DFT results

α-cristobalite SiO<sub>2</sub> by r²SCAN → calculated bandgap 6.37 eV; vs measured: SiO2 (amorphous, fused silica): band gap = 9.0 eV (298 K)
beta-Nb2C [P-31m] by optB88-vdW → calculated bandgap 0.00 eV; vs measured: NbC0.5 (alloy, orthorhombic): band gap = 0 eV (a metal, no gap)
Si3C5 [P-43m] by MEAM (force field) → aggregate shear-wave velocity V<sub>S</sub> 6.910 km s⁻¹, Debye temperature (elastic) 1108 K
Cu<sub>2</sub>OSe [P-4m2], neutral O<sub>i</sub> defect, cell size N<sub>atoms</sub> = 32 by PBE → DOS within ~0.4 eV of E<sub>F</sub> 0.405 states/eV per atom
WSeTe [Pnnm] by PBE → calculated direct band gap 0.896 eV
AuCu<sub>2</sub>Sn [Cmcm], (001) slab, film 6.6 angstroms in thickness by PBE+D3(BJ) → work function 4.39 eV
ordered Sr<sub>0.5</sub>Ca<sub>0.5</sub>TiO<sub>3</sub> [Fm-3m] by r²SCAN → shear modulus (VRH average) 119.7 GPa, polycrystalline Young's modulus (Hill) 297.2 GPa
FeS [P4/nmm], sheet, 1 layer by rev-vdW-DF2 → average nearest-neighbor distance ⟨d<sub>NN</sub>⟩ 2.166 angstrom, z<sub>max</sub> − z<sub>min</sub> of the atomic positions 2.466 angstrom, cell length a 3.561 angstrom
LaAu<sub>3</sub>, slab cut parallel to the (0001) plane, ~7 Å thick, outermost La replaced by Cd by PBEsol → work function 4.68 eV
ordered Ge<sub>1.5</sub>Si<sub>1.5</sub>N<sub>4</sub> [P-6], neutral Va<sub>N</sub> defect (next to 1 Ge and 2 Si), cell size N<sub>atoms</sub> = 28 by PBEsol → mean radial shift ⟨Δr⟩ of the defect's first neighbours (negative if inward) -0.103 angstrom, max. displacement of host atoms 0.323 angstrom
2H-AgCoO<sub>2</sub> [P6<sub>3</sub>/mmc], (11-20) slab, film 5.7 angstroms in thickness by PET-MAD-S 1.6 (machine-learned potential) → surface energy σ 1.69 J m⁻²
MnP-type NiGe, (001) slab, film 8.6 angstroms in thickness by PBEsol → DOS within ~0.2 eV of E<sub>F</sub> 0.494 states/eV per atom